{"formula": "a-SiO2 slab with 4.1 surface OH per nm²", "case": "reaction [C2H3O2]* + Mo(PhEt)2 → [C2H3O2]Mo(PhEt)* + PhEt (Mo(PhEt)2 = bis(ethylbenzene)molybdenum) at a full inhibitor layer of acetic acid (bound by AcOH + OH* → C2H3O2* + H2O; 3.4 per nm²), in-plane cell area 1.45 nm², pressure of the gas 10 Pa", "xc": "transition-state theory on r2SCAN+rVV10", "remark": "not checked against measurements; one patch of a glass that a learned potential made; the separated products may be too high; the slab has a lower form; with estimated vibrations", "E_A (Arrhenius) for volatile product desorption at 250 °C [eV]": 0.46, "lg(A/s⁻¹), desorption of the gaseous product, T = 250 °C": 16.2, "250 °C desorption rate constant of the gaseous product, as log10(k/s⁻¹)": 11.8}
{"formula": "amorphous Si3N4 with surface densities of 4.3 NH2 and 4.3 NH per nm²", "case": "reaction CoCp(CO)2 → Co(C5H5)(CO)* + CO (CoCp(CO)2 = dicarbonyl(cyclopentadienyl)cobalt), in-plane cell area 1.16 nm², pressure of the gas 10 Pa", "xc": "transition-state theory on optB88-vdW//r2SCAN+rVV10", "remark": "not checked against measurements; its edge-sharing tetrahedra may be unusually reactive; one patch of a glass that a learned potential made; the slab has a lower form; with estimated vibrations", "E_A (Arrhenius) for volatile product desorption at 250 °C [eV]": 0.24, "250 °C desorption rate constant of the gaseous product, as log10(k/s⁻¹)": 12.6}